Calculated properties

COS adsorbed on α-cristobalite SiO2(101) with 4.9 single silanols per nm², coverage 0.61 per nm², intact
functional: rev-vdW-DF2//r2SCAN+rVV10
remark: the same calculation in r2SCAN+rVV10 missed its lab check
electronic adsorption energy ΔE_ads, exothermic negative: -0.27 eV

diamond cubic silicon, H interstitial next to substitutional Pt, charge 0, spin 1/2, about Cs symmetry, nucleus: Si with 3 Si at 2.35 to 2.37 Å and 1 Pt at 2.38 Å, 2.38 Å from the atom with the most spin
functional: PBEsol on HSE06 geometries
remark: the isotropic part lacks core polarization
²⁹Si isotropic hyperfine coupling constant: 9.82 MHz
b(²⁹Si) (A∥ = a + 2b): -0.63 MHz

amorphous In-Ga-Zn-O (In:Ga:Zn = 2:1:3), 11 O atoms (those within 4 Å of the defect) at an O vacancy holding one H (charge -1; as H on metal; the missing O was bonded to 2 In and 1 Zn; nearest metals Zn at 1.8 Å, In at 2.1 Å, In at 2.3 Å, In at 3.3 Å and In at 3.4 Å)
functional: r2SCAN
remark: not checked against measurements; a learned potential made the glass; metals trap two of the electrons, and in HSE06 such forms are almost never as stable as charge +1; includes a lasting rearrangement of the glass; without the cell's charged background, about 0.2 eV higher per unit of positive charge
average initial-state O 1s BE shift vs. the same atoms in the defect-free cell: 0.11 eV

gaseous NHCl⁺, triplet, cation of: chlorohydridonitrogen
functional: B2GP-PLYP-D3(BJ)//ωB97X-D3(BJ)
remark: the singlet is spin-contaminated, so the true gap may differ much; a ground state's spin is unsure
singlet–triplet splitting ΔE_ST (singlet minus triplet, no ZPE): 0.09 eV

amorphous In-Ga-Zn-O (In:Ga:Zn = 1:1:4), O atom (bonded to 1 Ga and 2 Zn at 1.79 to 1.96 Å), defect-free, quenched sample 3
functional: r2SCAN with semicore states
remark: such values missed their lab check; a learned potential made the glass
oxygen-17 quadrupolar coupling C_Q: 4.31 MHz

ZnO (P63mc) with Se on 6.25% of the O sites (2.6×10²¹ cm⁻³), periodic array of neutral dopants, at the undoped r2SCAN lattice, no spin-orbit coupling
functional: HSE06 on r2SCAN geometries
remark: not checked against measurements
doped-to-undoped conduction band velocity ratio at the filling level for one electron per dopant, corrected for supercell band folding: 1.02
conduction-band spectral weight after unfolding, at the energy one electron per impurity atom would reach: 89 %
Se character of the conduction band at the Fermi level corresponding to one electron per dopant: 3.0 %
conduction-band character from the original atom on the dopant site before substitution, at the one-electron-per-dopant Fermi level: 3.6 %

bare ruthenium(0001), reaction Ru(tmm)(CO)3 → C7H5O3Ru* + H* (by C-H scission; Ru(tmm)(CO)3 = tricarbonyl(trimethylenemethane)ruthenium) at a full inhibitor layer of butanal (bound by butanal → C4H7O* + ½ H2; 3.8 per nm²), 1.57 nm² cell, gas at 10 Pa
functional: transition-state theory on r2SCAN+rVV10
remark: not checked against measurements; the inhibitors move aside, over an unknown barrier; with estimated vibrations
Arrhenius parameter E_a for the rate constant from the adsorbed state at 250 °C: 0.99 eV
log10 of the first-order pre-exponential factor for reaction of the adsorbed species in s⁻¹ at 250 °C: 12.5
log k (base 10, k in s⁻¹) for the surface reaction from the adsorbed state at 250 °C: 2.9
log10 of the back-reaction rate constant in s⁻¹ at 250 °C: 6.2
log10 of the reactive sticking probability at 250 °C: -9.8

Cu(100) with 1.0 I/nm² on the terrace, etch step *CuI + *I → CuI2(g) (the Cu is an adatom, and takes I from the terrace), 1.01 nm² cell
functional: r2SCAN+rVV10
TS Bader partial charge on the reacting I atom: -0.36 e

one Y atom on free-standing monolayer 1H-WS2 with a vacancy of one W and all its six S neighbours
functional: r2SCAN+rVV10
remark: this method missed its lab check; the empty opening is metastable
binding energy at the global-minimum site with respect to the free atom, positive if bound: 8.33 eV
ΔE_TS for atom permeation, referenced to the gas-phase atom: -7.69 eV
ΔE at the most stable site vs. bulk Y: -3.99 eV
energy relative to bulk Y at the transition state for passing through: -3.36 eV
lowest-energy-site energy with respect to an adatom on the pristine monolayer: -6.35 eV
E_TS for penetration vs. adatom on the pristine sheet: -5.71 eV

the gas-phase insertion Nb(CH3)3Cl2 + SiH2 → Nb(SiH2CH3)(CH3)2Cl2
functional: ωB97X-D3(BJ)
ΔS_rxn at 298 K and 1 bar: -167.4 J/(mol K)
ZPE contribution to the enthalpy of reaction: 22.9 kJ/mol

TiSi2(001) (Strukturbericht C54, clean surface), Cl atom (in ClMoO2; bonded to Mo, and to Ti of the surface) of reacted MoO2Cl2 (split into ClMoO2 (on Si and Ti) and Cl (on Ti)), coverage 0.64 per nm²
functional: PBEsol ΔSCF on r2SCAN+rVV10 geometries
remark: not checked against measurements; the thin slab distorts; the surface is metastable, as it has a lower form; other products may be lower
Cl 2p3/2 XPS chemical shift referenced to Cl bonded to Mo in the free MoO2Cl2 molecule after addition of the adsorbate-free surface's work function: -3.54 eV

Si dangling bond with three O back bonds near the interface of SiO2 on 4H-SiC{0001} polar faces, 4.6 Å into the amorphous SiO2 from interface 1, the Si face, (0001), of 4H-SiC against SiO2, total charge 0, reaction: Si-H + NH3 → Si-NH2 + H2
functional: HISS
remark: one path at one site in one model; an end point may not be fully relaxed; more than one step, with one saddle converged; not checked against measurements
activation energy for the reverse reaction, E_a,r: 2.56 eV

first intermediate in the aqueous cleavage of the Si-N bond of Si(NH2)3-N(CH3)SiH3 (a cluster model of SiCN) by HF with H3O⁺, 3 further explicit waters, etchant at 1 mol/L, its parts already together, associative path; at this point: adduct
functional: ωB97M-V/SMD//B3LYP-D4
bond order (Wiberg) of the Si–N linkage to the departing fragment: 0.75
partial charge on the central Si from IAO population analysis: 1.79 e
intrinsic atomic orbital (IAO) charge of the departing nitrogen: -1.03 e
WBI(Si–F, new bond): 0.58

loss of H⁺ and H2O from [Mg(HO2)(H2O)5]⁺ to give [Mg(HO2)(OH)(H2O)3] in water, ligand, in any protonation state: peroxide
functional: LC-ωPBE-D3(BJ)/SMD//B3LYP-D4 with no outer waters and a literature proton hydration energy
remark: the same calculation in ωB97M-V/SMD missed its lab check; the method's mean absolute error on like measurements is 4.1 log units
negative base-10 logarithm of the acid dissociation constant at 25 °C: 14.3

amorphous In-Ga-Zn oxide (In:Ga:Zn = 1:3:2), Ga atom (neighbours O at 1.89, 1.90, 1.98 and 2.08 Å; H at 1.83 Å; nearest metal Zn at 2.87 Å; 1.76 Å from the defect) at an O vacancy holding one H (charge -1; as H on metal; the missing O was bonded to 2 In and 1 Ga; nearest metals Ga at 1.8 Å, In at 1.8 Å, In at 2.0 Å, Ga at 3.2 Å and Ga at 3.2 Å)
functional: r2SCAN ΔSCF
remark: not checked against measurements; a learned potential made the glass; it may ionize in a larger cell; metals trap two of the electrons, and in HSE06 such forms are almost never as stable as charge +1; without the cell's charged background, about 0.2 eV higher per unit of positive charge
ΔE_B(Ga 2p) with respect to the pristine-film Ga average: -0.01 eV

amorphous In-Ga-Zn oxide (In:Ga:Zn = 1:4:1), O atom (bonded to 2 Ga and 1 Zn; 2.82 Å from the defect) at interstitial H (charge +1; as a hydroxyl; nearest metals Ga at 2.3 Å, Zn at 2.5 Å, Ga at 2.5 Å, Ga at 2.5 Å and Zn at 2.8 Å)
functional: HSE06 on r2SCAN geometries
remark: such values missed their lab check; a learned potential made the glass
oxygen-17 quadrupolar coupling C_Q: 4.56 MHz

low-density a-InGaZnO4 (ρ = 4.75 g/cm³), Zn atom (bonded to 4 O; 2.61 Å from the defect) at interstitial H (charge +1; as a hydroxyl; nearest metals Zn at 2.5 Å, In at 2.6 Å, Ga at 2.6 Å, Zn at 2.6 Å and Zn at 2.8 Å)
functional: LAK on r2SCAN geometries
remark: such values missed their lab check; a learned potential made the glass; includes a lasting rearrangement of the glass
C_Q(⁶⁷Zn): 24.0 MHz

one tungsten atom on a free-standing graphene sheet with a single carbon vacancy
functional: RPBE on r2SCAN+rVV10 geometries
remark: the same calculation in r2SCAN+rVV10 missed its lab check
binding energy at the global-minimum site with respect to the free atom, positive if bound: 7.81 eV
ΔE_TS for atom permeation, referenced to the gas-phase atom: -3.68 eV
lowest-energy-site energy with respect to an adatom on the pristine monolayer: -7.76 eV
E_TS for penetration vs. adatom on the pristine sheet: -3.62 eV

gas-phase abstraction reaction of SiH3N(CH3)2 with OH to give SiH2N(CH3)2 and H2O
functional: ωB97M-V//ωB97X-D3(BJ)
ΔH_rxn at 298 K: -114.8 kJ/mol
Gibbs free energy change for the reaction at 100 °C and 1 bar: -117.0 kJ/mol
Gibbs free energy change for the reaction at 200 °C and 1 bar: -117.7 kJ/mol
Gibbs free energy change for the reaction at 300 °C and 1 bar: -118.3 kJ/mol
Gibbs free energy change for the reaction at 400 °C and 1 bar: -118.9 kJ/mol

wurtzite Al0.75Sc0.25N with Zn on 8.33% of the cation sites and Hf on 8.33% of the cation sites, stress-free, one quasi-random Al28Sc12Hf4Zn4N48 cell, single domain
functional: HSE06
remark: the same calculation in r2SCAN+rVV10 missed its lab check
piezoelectric tensor component d33: 24.0 pm/V
piezoelectric tensor component d31: -8.7 pm/V
piezoelectric tensor component d15: -2.7 pm/V
effective thin-film piezoelectric constant d33,f, clamped in plane, along c: 12.70 pm/V

a Ge dangling bond (backed by three Ge) near the interface of HfO2 on Ge(001), 0.6 Å into the Ge from interface 2, the lower (001) face of Ge against HfO2
functional: r2SCAN
remark: one site in one model; the same calculation in HSE06 failed its lab check on Si and SiC
disproportionation energy U_eff for 2 D^q → D^(q+1) + D^(q−1), q = 0: 0.26 eV

B–La pair (neutral atoms, isolated), lowest electronic state found, relative to the separate atoms
functional: scalar-relativistic CCSD(T)
remark: not checked against measurements
potential energy of interaction with the atoms 1.1 Å apart: 35.51 eV
potential energy of interaction with the atoms 1.2 Å apart: 21.82 eV
potential energy of interaction with the atoms 1.3 Å apart: 13.14 eV
potential energy of interaction with the atoms 1.4 Å apart: 7.672 eV
potential energy of interaction with the atoms 1.5 Å apart: 4.102 eV
potential energy of interaction with the atoms 1.6 Å apart: 1.671 eV

rutile titanium dioxide (P42/mnm, No. 136), Ga atom occupying a Ti lattice site
functional: DD-RSH-CAM
remark: this method missed its lab check on levels
ZPL energy for electron capture by the 0 charge state: 3.16 eV
Franck–Condon shift for electron capture at charge 0: 1.54 eV
average phonon energy for electron capture in charge state 0: 57 meV
Huang–Rhys factor (lower bound) for electron capture in the 0 charge state: 27.0
classical energy barrier to non-radiative electron capture by the defect in charge state 0: 0.42 eV
peak emission energy E_em for electron capture at charge 0 (if radiative): 1.62 eV

cubic Rh3 V1 (Pm-3m, No. 221)
functional: r2SCAN + spin-orbit coupling
remark: not checked against measurements
electron-phonon coupling parameter: 0.288
electron–phonon transport coupling parameter: 0.289
logarithmically averaged phonon energy ħω_log: 21.0 meV